Simulation summary

We ran PET-OMat-S (machine-learned potential) on V$_7$Ru (I4/mmm) and found that its lowest optical phonon at the zone centre (negative if imaginary) is 155.0 cm⁻¹. When a film, in (110) orientation, of Nb$_4$Mo (t$_{film}$ ≈ 10 Å, surface ∥ parent {310}_cubic, outermost Nb → Ni) is calculated with HSEsol, the work function is 4.2 eV. When Fe$_{12}$CoNi$_3$ (Pm$\bar{3}$m) is calculated with LDA, the net magnetic moment is 2.0 μB/atom. We ran GGA-PBEsol on a neutral N-on-Zn antisite in Mn$_6$ZnGeN$_2$ (P4/mmm) (40-atom cell, chemical potentials of the pure elements) and found that its formation energy is 2.1 eV. When a S substitutional on O (site 7 of 8) in HfTiGe$_2$O$_8$ (Pm) (1 out of 32) is calculated with SevenNet-0 (machine-learned potential) (remark: doubtful: the cells may differ in a second way, such as a distortion that only some of them made, so their differences needn't come from the stated change), the substitution energy is 3.2 eV. When a W substitutional on Hf (6-fold site) in Hf$_3$Ge$_2$ (P4/mbm) (1 out of 18) is calculated with GGA-PBEsol, the density of states within about 0.4 eV of the Fermi level is 0.596 states/eV per atom. We ran r²SCAN on Ag$_2$CdSiSTe$_3$ (P1) and found that its volume is 29 Å³/atom. We ran GGA-PBEsol on a Ge substitutional on In (site 1 of 2) in Pd$_{12}$In$_3$Sn (P4/mmm) (1 out of 6) and found that its density of states within about 0.4 eV of the Fermi level is 0.687 states/eV per atom.